r2SCAN gives the (20-1) surface of Ga2TaNb3O12 (space group C2/m) a surface energy per unit area of 0.97 J m-2.
r²SCAN, for the best-conducting or the mean polarisation gives Hf1 N8 Sc5 Ti2 (space group C2/m, monoclinic) a lowest plasmon energy (best-conducting or mean polarization) of 1.91 eV.
HSE06 gives Hg2 I2 Te1 (space group P2₁2₁2₁, orthorhombic) a calculated VBM–CBM gap of 2.31 eV.
r²SCAN+D4 gives the (110) facet of Hg2 Se1 (space group Cmcm, orthorhombic) a surface energy per unit area of 0.26 J m-2.
Boltzmann equation in r²SCAN+rVV10 predicts that In2SbP (space group I-42d) has a r2SCAN BTE coherent share of κ_lat at 300 K of 0.90 %, a ratio of largest to smallest principal lattice thermal conductivity at 300 K from the phonon Boltzmann equation at the r²SCAN level of 1.06, a lattice contribution to the thermal conductivity along the least conducting axis at 300 K, calculated by solving the BTE with the r²SCAN functional of 12.81 W/m·K, a mean relative phonon linewidth at 300 K (BTE, r2SCAN) of 0.71 % and an isotropic average of the lattice thermal conductivity tensor at 300 K (Boltzmann transport, r2SCAN meta-GGA) of 13.32 W/m·K.
r2SCAN gives Cu1 Nb3 O8 (space group P1̄, triclinic) a density of 4.72 g/cm^3, a ΔE vs. competing phases of 17 meV/atom and a cohesive energy per atom of 6.40 eV atom⁻¹.
Boltzmann equation in the hybrid HSE06 gives I1 P1 Zn2 (space group Pna2₁, orthorhombic) (temperature: 300) a HSE06-BTE ⟨κ_l⟩ at 300 K of 0.64 W/m·K, a lattice thermal conductivity along the least conductive direction at 300 K (BTE, HSE06) of 0.58 W/m·K, a ratio of maximum to minimum directional lattice thermal conductivity at 300 K from the Boltzmann transport equation with HSE06 of 1.18, an avg. phonon linewidth/frequency (300 K, BTE, HSE06) of 7.86 % and a proportion of lattice thermal conductivity due to interband phonon tunnelling at 300 K (Boltzmann transport, HSE06) of 35.88 %.
DD-r²SCANH with spin-orbit coupling predicts that Al1 As4 Cu1 Si2 (space group Pc, monoclinic) has a DD-r²SCANH direct–fundamental gap difference E_g,dir − E_g of 0.24 eV.
r2SCAN gives Ca3La3In2 (space group R-3m) a formation energy of -0.32 eV atom⁻¹.
r²SCAN+rVV10 predicts that Cu2ZnGeTe4 (space group I-42m) (remark: only rough, in a semimetal) has a ratio of the two largest principal plasma energies (smaller/larger) of 1.
r²SCAN+rVV10 gives ordered W₀.₅Mo₀.₅S₂ (space group P6̄, hexagonal) a density of 5.99 g/cm^3, a ΔE vs. competing phases of 13 meV/atom and a cohesive energy per atom of 5.39 eV atom⁻¹.
r2SCAN predicts that Al3 Pd4 Zn1 (space group R3, rhombohedral) has a formation energy of -0.81 eV atom⁻¹.
at 0 K, r²SCAN predicts that As1 Na1 Si1 Te1 (space group Pca2₁, orthorhombic) has a largest clamped electro-optic coefficient of 3.20 pm/V, a clamped (n³r)_max of 63.8 pm/V and a maximum clamped EO figure of merit n³r/ε_r (ε_r in the field direction) of 6.85 pm/V.
r²SCAN+U gives Cu2 Mg1 O4 (space group I4₁/amd, tetragonal) (nonmagnetic calculation) a rigidity modulus of 28.5 GPa and a Young modulus of 76.9 GPa.
Boltzmann equation in r²SCAN+U gives MgFeF4 (space group Cmmm) (temperature: 300) a mode-averaged phonon linewidth normalized by frequency at 300 K in r2SCAN with a Hubbard U correction of 2.3 % and a relative contribution of phonon coherences to the lattice thermal conductivity at 300 K (BTE, r2SCAN+U) of 4.15 %.
phonons alone in PBEsol, at 300 K predicts that NaCl-type samarium bismuthide has a 300 K mean free path of conduction electrons of 26.6 nm.
r²SCAN's bands fitted to HSE06's (with spin-orbit coupling) gives Ba1 Ge2 P2 (space group P4₂mc, tetragonal) (temperature: 300, bands: hse06, carriers: holes, doping: 19) a HSE06+SOC band gap of the bands used of 1.24 eV.
HSE06 gives actinium sulfide (space group R3̄c, rhombohedral) a calculated direct gap E_g^dir of 4.05 eV and a calculated band-gap energy (incl. SOC) of 3.94 eV.
HSE06, on the structure from r²SCAN+U, of the electrons alone, at long wavelengths gives Ge1 Mn1 O5 Ti1 (space group P1̄, triclinic) a refractive index (RI) of 2.038 and a double refraction of 0.142.
HSE06 with spin-orbit coupling gives ordered Sn₀.₅Si₀.₅ (space group P6₃mc, hexagonal) a ΔE_g (smallest vertical gap minus band gap, HSE06 with SOC) of 0.00 eV and a SOC-induced band gap narrowing (HSE06) of 0.10 eV.
r2SCAN gives the (123̄) facet of Fe3 Ga1 Mn1 (space group P2₁/m, monoclinic) a work function Φ of 3.78 eV.
r2SCAN predicts that RuSiSe (space group Pmn21) has a rigidity modulus of 105 GPa and a Young modulus of 256 GPa.
r²SCAN+rVV10 gives Bi1 Mg6 N2 Sb1 (space group Fm3̄m, cubic) a volume per atom of 16.5 Å^3/atom.
r²SCAN, from the optical spectrum gives Mo2C8O2NCl4 (space group Amm2) (wavelength: 633, thickness: 10) an ω_p,intra of 3.50 eV.